Computed values

According to HSE06+SOC, Sr4Bi2O (strontium bismuth oxide) in P21/m has an intrinsic charge-carrier density (n_i, 300 K) of 6.4e+16 cm⁻³, an intrinsic charge-carrier density (n_i, 600 K) of 1.1e+18 cm⁻³ and an intrinsic charge-carrier density (n_i, 900 K) of 4.8e+18 cm⁻³. According to DFT (r2SCAN), α-P3N5 in C2/c has a hole Fröhlich polaron binding energy of 181 meV and a large-polaron binding energy for electrons of 197 meV. At the DFT (r2SCAN) level, NaCdAlF6 in Pnma shows an average Na vibrational frequency ω_av of 177 1/cm, an average Cd vibrational frequency ω_av of 138 1/cm, an average Al vibrational frequency ω_av of 461 1/cm and an average F vibrational frequency ω_av of 312 1/cm. At the DFT (r2SCAN) level, Na3LiWO5 (sodium lithium tungsten oxide) in P-1 (at T = 300 K) shows a frequency below which phonons contribute 50% of κ_L in 100 nm grains of 63 1/cm and a frequency below which phonons contribute 90% of κ_L in 100 nm grains of 264 1/cm.